{"formula": "beta-gallium oxide", "sg": "C2/m, No. 12", "case": "Li_Ga-H_i complex, charge 0, spin 1/2, on the Ga site with 4 O at a mean 1.84 Å, about C1 symmetry, nucleus: O with 2 Ga at 1.89 to 2.00 Å and 1 Li at 1.90 Å, with the most spin", "xc": "r2SCAN on HSE06 geometries", "remark": "in a test radical the isotropic part was over 25% off the all-electron value", "isotropic part of the ¹⁷O hyperfine tensor [MHz]": -101, "axial component of the ¹⁷O hyperfine tensor, (A∥ − A_iso)/2 [MHz]": -115}
{"formula": "α-quartz silica", "sg": "P3_221, No. 154", "case": "Ge_Si-S_O complex, charge -1, spin 1/2, about C1 symmetry, nucleus: O with 2 Si at 1.61 Å, 3.42 Å from the atom with the most spin", "xc": "HSE06", "remark": "a lower, rearranged state exists", "isotropic part of the ¹⁷O hyperfine tensor [MHz]": -8.09, "axial component of the ¹⁷O hyperfine tensor, (A∥ − A_iso)/2 [MHz]": -0.84, "¹⁷O quadrupole coupling constant [MHz]": -5.49, "asymmetry parameter η": 0.19, "integrated spin magnetization in the atom's Voronoi volume [electrons]": 0.017, "l = 0 projected spin population in the atom's PAW sphere [electrons]": 0.001}
{"formula": "α-alumina", "case": "Ga_Al-Va_Al complex, charge -1, spin 1, about C1 symmetry, nucleus: O with 4 Al at 1.86 to 2.01 Å, 2.5 Å from the atom with the most spin", "xc": "HSE06", "isotropic part of the ¹⁷O hyperfine tensor [MHz]": -8.05, "axial component of the ¹⁷O hyperfine tensor, (A∥ − A_iso)/2 [MHz]": -8.89, "integrated spin magnetization in the atom's Voronoi volume [electrons]": 0.100, "l = 0 projected spin population in the atom's PAW sphere [electrons]": 0.003, "p-projected spin magnetization within the atom's PAW sphere [electrons]": 0.090}
{"formula": "monoclinic hafnium oxide", "case": "Ca_Hf-Nb_Hf complex, charge -2, spin 1/2, about C1 symmetry, nucleus: O with 1 Nb at 2.03 Å and 2 Hf at 2.06 to 2.11 Å, 2.03 Å from the atom with the most spin", "xc": "r2SCAN on HSE06 geometries", "remark": "in a test radical the isotropic part was over 25% off the all-electron value", "isotropic part of the ¹⁷O hyperfine tensor [MHz]": -0.77, "axial component of the ¹⁷O hyperfine tensor, (A∥ − A_iso)/2 [MHz]": -3.53}